Simulation summary

| Crystal | Symmetry | Method | Bulk elastic modulus [GPa] | expt. |
|---|---|---|---|---|
| YRu | Pm-3m, #221 | r²SCAN | 119 | - |
| MnAl<sub>2</sub>AsO<sub>8</sub> | Cmmm, #65 | r2SCAN+U | 230 | - |
| TiTa<sub>2</sub>Mn<sub>3</sub> | P4/mmm, #123 | r²SCAN | 221 | - |
| Y<sub>4</sub>MgPt | F-43m, #216 | r²SCAN | 56 | - |
| YMgCuP<sub>2</sub> | P3m1, #156 | r²SCAN | 76 | - |
| cubic Laves phase lanthanum dialuminide | Fd-3m, #227 | r²SCAN | 70 | bulk modulus = 69 GPa |
| Ag2MgGeSe4 | I-4 | r2SCAN+rVV10 | 53 | - |
| NbNiRhCu | I-4m2 | r²SCAN | 225 | - |
| La2AgGa3 | Fmmm | r²SCAN | 68 | - |
| Ca2GaRhO5 | Cmc21 | r²SCAN | 116 | - |
| LaMgAu4Al2 | R-3m | r²SCAN | 99 | - |
| KNaLiPS<sub>4</sub> | I-4, #82 | r²SCAN | 29 | - |